formula	space group	system	functional	result
orthorhombic TaSi2C3	Cmc2_1	-	PET-OMat-S (machine-learned potential)	GH 99.73 GPa; VRH Young's modulus 257.4 GPa; Poisson's ratio (Hill) 0.291; longitudinal wave speed cL in a polycrystal 7.154 km s⁻¹; speed of sound (shear waves, polycrystal) 3.886 km s⁻¹; Debye temperature (elastic) 572.7 K
trigonal AlSiCN	P3m1	vanadium replacing Si, substitution level 1/18	M06-SX	computed HOMO-LUMO gap 1.618 eV; net μ_spin per cell 1 Bohr magnetons; largest atomic spin magnetic moment 1.076 Bohr magnetons
hexagonal Y6Ni2LiCu3Al6	P-6	-	PET-OMat-S (machine-learned potential)	GH 31.98 GPa; VRH Young's modulus 83.86 GPa; highest Gamma-point phonon wavenumber of the calculated cell 384.1 1/cm; E_mix (ref. Y3NiCu2Al3 and Y3NiLi2Al3, both P-62m) -0.213 meV/atom; Poisson's ratio (Hill) 0.311; longitudinal wave speed cL in a polycrystal 4.897 km s⁻¹
monoclinic Cu2AgAuGa4O8	C2/m	-	DFT-HSE06	mean Au–neighbor distance (2 nearest neighbors) 1.999 Å; mean Cu–neighbor distance (2 nearest neighbors) 1.917 Å
rhombohedral CsBiSTe(11-20) slab	R3m	6.5 Å slab	DFT-HSE06	valence band maximum below the vacuum level 5.1 eV
tetragonal Pt8Al21	I4_1/a	Ni replacing Pt (10-fold site), substitution level 1/16	DFT-PBEsol	N(E) within ~0.4 eV of EF 0.216 states/eV per atom
orthorhombic Ti3Pd5	Ibam	neutral C at an interstitial site, 32-atom cell, Pd-rich growth conditions	DFT-r2SCAN	E_f 0.1 eV
hexagonal Hf2Mo3Si	P6_3/mmc	-	r2SCAN+D3(BJ)	N(E) within ~0.4 eV of EF 0.665 states/eV per atom